Calculated properties

DFT (PBEsol) predicts that Ra2ZnTeO6 (Fm-3m) (remark: without LO-TO splitting) has a highest zone-center phonon frequency of 644 cm-1.

CAM-B3LYP predicts that Ag2ZnSnS4 (I-42m) (+0.5% biaxial strain in the (001) plane) (remark: without LO-TO splitting) has a highest zone-center phonon frequency of 348 cm-1.

r²SCAN+D3(BJ)-ATM gives LiInRuH6 (P312) (remark: without LO-TO splitting) a highest zone-center phonon frequency of 1942 cm-1.

DFT (r2SCAN) gives Mg3Hg3Se4Te2 (P3m1) (remark: without LO-TO splitting) a highest zone-center phonon frequency of 284 cm-1.